Simulation summary

We ran MACE-MPA-0 (machine-learned potential) on Cd$_{4}$Pb$_{2}$S$_{3}$Se$_{3}$ in P3m1 and found that its energy of formation is -0.54 eV/atom. We ran rigid-ion Morse (force field) on brookite titanium dioxide in Pbca (+3% biaxial strain in the (100) plane, other dimensions held) (remark: without LO-TO splitting) and found that its top optical phonon is 801 cm-1. As measured, unstrained TiO2 (rutile, P42/mnm) has a highest zone-centre phonon of 826 cm⁻¹ (Raman-active B2g mode). When In$_{2}$SeS in P6$_{3}$mc (at 4 GPa) is calculated with PBE+D3(BJ), the lowest optical phonon at the zone centre (negative if imaginary) is 29.18 cm⁻¹. When TiRuO4 in Cmmm (+3% biaxial strain in the (100) plane) is calculated with LDA, the density of states within about 0.2 eV of the Fermi level is 0.724 states/eV per atom, the spin polarisation near the Fermi level is -37.56 % and the largest spin moment on one atom is 0.615 μB.